DFT results

O-site Cl complexed with Zr-site Ta in monoclinic ZrO2 (P21/c) (charge 0, spin 1, on the O site with 3 Zr at a mean 2.09 Å, about C1 symmetry, nucleus: Cl with 1 Ta at 2.36 Å, 2 Zr at 2.44 to 2.61 Å and 3 O at 2.65 to 2.71 Å, part of the defect, 2.36 Å from the atom with the most spin) was studied in r2SCAN on HSE06 geometries (remark: the isotropic part lacks core polarization; in a test radical the isotropic part was over 25% off the all-electron value), where its a_iso(³⁵Cl) equals -1.37 MHz and its anisotropic ³⁵Cl hyperfine parameter b (A∥ = a + 2b) equals -0.70 MHz.